Calculated properties

A thin film exposing the (110) face of Co₃Pt₂Al (thickness ≈ 8 Å, indexed as {110} in the underlying tetragonal cell, Cu substituted for the outermost Al) was studied in SOGGA, where its workfunction equals 5.02 eV.

Within HSEsol, the (110) surface plane of CsKPdH₂ (space group I4mm) (t_film = 6.0 Å) is found to have a theoretical smallest valence-to-conduction band gap at the same k-point of 2.104 eV.

Within DFT (PBEsol), Zn₄Ge₄TeSe₃ (space group P3m1) is found to have a mass per unit volume of 6.418 g/cm³, an average nearest-neighbour interatomic distance of 2.636 Å, a cell length a of 7.498 Å, a c lattice constant of 4.871 Å, an average distance from Te to its 6 nearest neighbors of 2.806 Å and an average distance from Se to its 6 nearest neighbors of 2.698 Å.

Within optB88-vdW, ordered AlAs₀.₅Sb₀.₅ (space group Pmc2₁) is found to have a lowest zone-centre optic mode frequency (negative when imaginary) of 50.94 cm^-1.

Within r2SCAN+SOC, MgSc₂Zr (space group P4/mmm) is found to have an electronic density of states near the Fermi level (within about 0.4 eV) of 1.009 states/eV per atom.

Bi substituting for Ge in Zr2TiGeO8 (space group P2) (1 in 4) was studied in DFT (PBEsol), where its ΔE_sub equals 2.70 eV.

Within DFT (PBEsol), the (010) surface plane of U₂CrN₃ (space group Immm) (t_film = 7.4 Å) (remark: doubtful) is found to have a γ_surf of 2.36 J/m^2.

Within DFT (PBEsol), the (101̄0) surface plane of IrRh₂NiAl₄ (space group R3̄m) (t_film = 3.6 Å) is found to have an electronic density of states near the Fermi level (within about 0.2 eV) of 0.355 states/eV per atom.

Mg₂Ta₄Se₃S₅ (space group Pm) was studied in DFT (PBEsol), where its polycrystalline transverse sound velocity equals 2.718 km s⁻¹ and its Debye temperature (elastic) equals 338.7 K.

AgPd₅InSb (space group I4mm) was studied in optB86b-vdW, where its electronic density of states near the Fermi level (within about 0.4 eV) equals 0.443 states/eV per atom.

HgZn₂Te₃ (space group Imm2) was studied in DFT (PBEsol), where its enthalpy of formation equals -0.31 eV atom⁻¹.

Ca3MgC6 (space group Pm) was studied in DFT (PBEsol), where its bulk elastic modulus equals 70 GPa.

Within rVV10, a Sn dopant on a Sb site in Bi₂Sb₂STe₅ (space group P1̄) (substituted fraction x = 1/6) is found to have a ΔE_sub of -0.14 eV.

Within HSE06 hybrid DFT, a neutral Li interstitial in GeSi3 (space group P31m) (72-atom cell) is found to have a theoretical widest DOS gap near the Fermi level EF of 1.008 eV and a theoretical E_LUMO − E_HOMO of 0.000 eV.

Ca3ZnCd3 (space group Imm2) was studied in r2SCAN meta-GGA, where its mass per unit volume equals 4.590 g/cm³, its average nearest-neighbour interatomic distance equals 2.956 Å, its cell length a equals 3.828 Å, its b lattice parameter equals 4.873 Å, its c lattice constant equals 20.28 Å and its average distance from Zn to its 2 nearest neighbors equals 2.727 Å.

The (100) surface of arsenopyrite-type RhP2 (space group P21/c) (10.6 Å film) was studied in rev-vdW-DF2, where its conduction band minimum below the vacuum level equals 5.38 eV.

Al₆PAs₅ (space group R3) was studied in r2SCAN meta-GGA, where its enthalpy of formation equals -0.64 eV atom⁻¹.

Within MACE-MPA-0 (machine-learned potential), the (100) surface plane of La₂ScTe₂S₂ (space group I4/mmm) (t_film = 7.2 Å) is found to have a γ_surf of 0.45 J/m^2.

Hg substituting for Zn in Fe2ZnAl (space group I4/mmm) (1 in 9) was studied in MS1 (remark: doubtful: it includes the strain energy of another functional's geometry), where its ΔE_sub equals 0.92 eV.

Ag₃Cu₄ (space group Cm) was studied in r2SCAN meta-GGA, where its enthalpy of formation equals 0.10 eV atom⁻¹.

The neutral Se vacancy in W₂SSeTe₂ (space group P3m1) (supercell size: 24 atoms) was studied in HSE06 hybrid DFT, where its theoretical widest DOS gap near the Fermi level EF equals 0.679 eV and its theoretical E_LUMO − E_HOMO equals 0.679 eV.

Within r2SCAN meta-GGA, Mg₄YAg (space group Pmma) is found to have an enthalpy of formation of -0.15 eV atom⁻¹.

Within HSE06 hybrid DFT, Cd substituting for Ga in Mg5Ga2 (space group C2/c) (1 in 8) is found to have an electronic density of states near the Fermi level (within about 0.4 eV) of 0.296 states/eV per atom.

The neutral N vacancy (next to 1 Al, 1 Ga and 2 In) in In₃Ga₂AlN₆ (space group P2) (24-atom supercell, referenced to the pure elements) was studied in HSE06 hybrid DFT (remark: doubtful: it includes the strain energy of another functional's geometry), where its formation energy E_f equals 2.97 eV.